First-principles data

Compound, Space group, Method, Result, measured
Cs4MgBr6, "P4/mnc, No. 128", r2SCAN meta-GGA, formation energy -1.94 eV per atom, -
Ba3Ni2As2H4, "I4/mmm, No. 139", r2SCAN meta-GGA, "spin polarisation of the current, negative for the minority spin 0.0 %; lowest plasma frequency of any direction 0.16 eV; highest plasma frequency of any direction 3.68 eV; resistivity times mean free path 26.8 10⁻¹⁶ Ω m²; resistivity times mean free path, along the best axis 17.9 10⁻¹⁶ Ω m²; root-mean-square Fermi velocity 4.81 10⁵ m/s", -
InTe, "R3m, No. 160", "an independent-particle absorption spectrum (r²SCAN+rVV10, shifted to HSE06's gap)", birefringence at 589 nm 0.079; refractive index at 589 nm 3.48; calculated height of the onset of absorption above the band gap 0.25 eV, -
ScGe2, "Cmcm, No. 63", "r²SCAN, from the optical spectrum", plasma energy of the free electrons 5.60 eV, -
RbAgSe, "Cmcm, No. 63", DD-RSH-CAM with spin-orbit coupling, calculated band gap 3.36 eV, -
MgBe2AlN3, "P6_3mc, No. 186", r2SCAN meta-GGA, calculated least direct gap 4.55 eV, -
Tl3BiSnSe4, "P3m1, No. 156", r2SCAN meta-GGA, volume 30.5 Å³ per atom, -
AlPS4, "P-42c, No. 112", the Bethe-Salpeter equation (on r²SCAN's bands), binding energy of the lowest singlet exciton by the Bethe-Salpeter equation 0.390 eV; height of the first bright exciton above the lowest singlet 271 meV; total oscillator strength of the first bright exciton 0.13 per nm³; best-polarised oscillator strength of the first bright exciton 0.4 per nm³; height of the lowest singlet exciton above the lowest triplet 274.3 meV, -
Nb3Ir, "Pm-3n, No. 223", r2SCAN meta-GGA, density 11.46 g/cm³; energy above competing phases -115 meV/atom; cohesive energy 7.09 eV/atom; states at Fermi level 0.54 per eV per atom, density 11.52 g/cm³
Li2Ga2TeSe3, "C2, No. 5", r²SCAN+rVV10, density 4.39 g/cm³; energy above competing phases 8 meV/atom; cohesive energy 3.44 eV/atom, -
K22Si10O21, "P1, No. 1", r2SCAN meta-GGA, formation energy -1.99 eV per atom, -
C14 Laves phase YbCd2, -, anisotropic Eliashberg theory in PBEsol, superconducting temperature by anisotropic Eliashberg theory 0.0 K, -